According to r²SCAN, from the optical spectrum, rhombohedral calcium lutetium hafnium nitride CaLuHf2N4 [R-3m, No. 166] has a plasma energy of the free electrons of 4.51 eV.
At the r²SCAN+rVV10, from the optical spectrum level, orthorhombic Th2As3S [Pmma, No. 51] shows a plasma energy of the free electrons of 4.73 eV.
According to r²SCAN+rVV10, from the optical spectrum, trigonal ZnB4N4 [P-3m1, No. 164] has a plasma energy of the free electrons of 3.09 eV.
At the PBEsol, from the optical spectrum level, CsCl-type TcV (wavelength: 633, thickness: 10) shows a plasma energy of the free electrons of 5.73 eV.
At the r²SCAN, from the optical spectrum level, rhombohedral scandium zirconium nitride Sc20Zr7N26 [R-3m, No. 166] shows a plasma energy of the free electrons of 3.17 eV.
According to r²SCAN, from the optical spectrum, orthorhombic Li-La-Pt compound Li4La3Pt4 [Immm, No. 71] has a plasma energy of the free electrons of 3.51 eV.
At the r²SCAN, from the optical spectrum level, monoclinic scandium titanium tantalum nitride Sc7Ti2TaN10 [C2/m, No. 12] shows a plasma energy of the free electrons of 4.83 eV.
At the PBEsol, from the optical spectrum level, rhombohedral Ti4AlSi2N8 [R3m, No. 160] (wavelength: 555, thickness: 200) shows a plasma energy of the free electrons of 3.65 eV.
At the r²SCAN, from the optical spectrum level, tetragonal lanthanum iridium arsenide LaIrAs [I4_1md, No. 109] shows a plasma energy of the free electrons of 3.05 eV.
At the r²SCAN, from the optical spectrum level, hexagonal scandium hafnium nitride ScHfN2 [P6_3/mmc, No. 194] shows a plasma energy of the free electrons of 4.00 eV.
According to r²SCAN, from the optical spectrum, tetragonal calcium yttrium copper oxide Ca5Y3Cu8O16 [P4/mmm, No. 123] has a plasma energy of the free electrons of 3.86 eV.
According to r²SCAN, from the optical spectrum, CaMg3Co2H12 [P-4m2] (wavelength: 555, thickness: 200) has a plasma energy of the free electrons of 2.05 eV.
At the r²SCAN, from the optical spectrum level, tetragonal Ba-Pd-Al compound BaPd2Al2 [P4/nmm, No. 129] shows a plasma energy of the free electrons of 4.74 eV.
According to r²SCAN, from the optical spectrum, cubic aluminum tantalum nitride AlTa3N4 [Pm-3m, No. 221] has a plasma energy of the free electrons of 8.96 eV.
At the r²SCAN, from the optical spectrum level, tetragonal Li-Sr-Ni-Bi compound Li3SrNiBi5 [P4/nmm, No. 129] shows a plasma energy of the free electrons of 6.45 eV.
At the r²SCAN, from the optical spectrum level, orthorhombic yttrium tantalum oxide YTa6O12 [Imm2, No. 44] shows a plasma energy of the free electrons of 2.02 eV.